Computed values

- tantalum carbosulfide, neutral C-site vacancy in a sheet, 35-atom simulation cell: HSE06 hybrid DFT work function φ 5.6 eV
- monoclinic Ta2V2C3 [C2/m, no. 12], (001) facet, 5.0-Å-thick slab: r2SCAN+SOC work function φ 4.0 eV
- hexagonal ScV2B6 [P6/mmm, no. 191], (10-10) facet, 9.1-Å-thick slab: r2SCAN+D3(BJ)-ATM work function φ 5.4 eV
- tetragonal Co4Pt [I4/m, no. 87], (110) facet, 8.0-Å-thick slab: HSE06 hybrid DFT (remark: doubtful) work function φ 4.0 eV
- orthorhombic ordered NbNiGe0.5Si0.5 [Pmc2_1, no. 26], (010) facet, 14.2-Å-thick slab: DFT (PBEsol) work function φ 4.2 eV
- Pt3TeS4Se, I on the S site (site 1 of 2) in a sheet, site fraction 1/16: MS0 (remark: doubtful) work function φ 4.2 eV
- hexagonal Ti5Co [P6_3/mmc, no. 194], (10-10) facet, 9.4-Å-thick slab: WC work function φ 3.1 eV
- rhombohedral Sc4Ni2ZnGa [R-3m, no. 166], (10-10) facet, 5.3-Å-thick slab: DFT (PBEsol) work function φ 3.5 eV
- In2Sb2Se3Te3 [P1], sheet, 2 layers: r2SCAN+D3(BJ) (remark: doubtful) work function φ 5.4 eV
- tetragonal SrRhSn [P4/nmm, no. 129], (100) facet, 9.0-Å-thick slab: HSE06 hybrid DFT work function φ 3.2 eV
- monoclinic Pt5Ni7 [C2/m, no. 12], (001) facet, 11.0-Å-thick slab: DFT (PBEsol) work function φ 5.3 eV
- orthorhombic TiMo [Pmmn, no. 59], (001) facet, 8.9-Å-thick slab: v2-sregTM work function φ 4.7 eV
- potassium hexafluoroiridate(V), thin (11-20)-oriented layer, ≈8-Å-thick layer with the outermost F substituted by Cl, indices in the ordered crystal's lattice basis: optPBE-vdW work function φ 6.9 eV
- tetragonal Cd4FeOSe4 [I-4, no. 82], (100) facet, 18.1-Å-thick slab: DFT (PBEsol) work function φ 4.8 eV
- Ag3CuAl3 [I4mm], (110) surface, 10.5 Å film: vdW-DF-cx (remark: doubtful: the k-mesh, or the interpolation on it, may be too coarse) work function φ 4.3 eV
- tetragonal Ta8Co [I4/mmm, no. 139], (110) facet, 13.5-Å-thick slab: r2SCAN meta-GGA work function φ 4.9 eV
- Zr3In, (0001) film, about 10 Å thick, with Sn for the outermost In: HSE06 hybrid DFT work function φ 4.1 eV
- La3P2 [R-3m], (11-20) surface, 8.3 Å film: SCAN+rVV10 work function φ 2.7 eV
- tetragonal BaSrBiF2 [I4mm, no. 107], (100) facet, 6.2-Å-thick slab: r2SCAN meta-GGA work function φ 2.8 eV
- tetragonal Sc5ZrIn4 [P4/mmm, no. 123], (101) facet, 9.7-Å-thick slab: optB88-vdW work function φ 3.7 eV
- trigonal Cu2AsCl [P3m1, no. 156], (11-20) facet, 8.3-Å-thick slab: r2SCAN meta-GGA work function φ 5.5 eV
- orthorhombic MnFe2Ga [Immm, no. 71], (010) facet, 8.0-Å-thick slab: DFT-LDA work function φ 4.8 eV
- orthorhombic Mo3CoNi2Si3 [Imm2, no. 44], (010) facet, 6.1-Å-thick slab: r2SCAN meta-GGA work function φ 4.8 eV
- tetragonal Cu2P [P4/nmm, no. 129], (100) facet, 10.9-Å-thick slab: r2SCAN meta-GGA work function φ 5.1 eV